DFT results

[PBEsol on rescaled r²SCAN geometries] molybdenum in Im-3m, No. 229, pair of substitutional Ru and S atoms on the Mo sublattice, 108-atom host supercell (remark: the same calculation in r2SCAN missed its lab check on indium's pairs in Cu and Ag): maximum binding energy among the configurations examined (attraction positive) = 0.338 eV
[r²SCAN] ruthenium in P6_3/mmc, No. 194, pair of substitutional Cu and S atoms on the Ru sublattice, supercell of 96 sites, pair distance 2.36 Å, ideal sites 2.71 Å apart, 4 shared host neighbours (remark: this method missed its lab check on indium's pairs in Cu and Ag): binding energy (positive for attraction) = 0.116 eV